DFT results

At the PBEsol+DMFT level, half-Heusler VCoGe shows a largest persistent d-electron local moment in the paramagnet of 0.000 μ_B and a largest unscreened (instantaneous) d-shell local moment of 1.841 μ_B.
According to HSE06, BaRh$_{3}$Ge$_{2}$ (P6/mmm) has a calculated band gap of 0.0 eV.
At the r²SCANh level, CdZn3Se3Te (Cm) shows a calculated band gap of 1.4 eV.
According to r²SCAN, NbMo$_{2}$C (Cmcm) has a formation enthalpy of -0.1 eV atom⁻¹.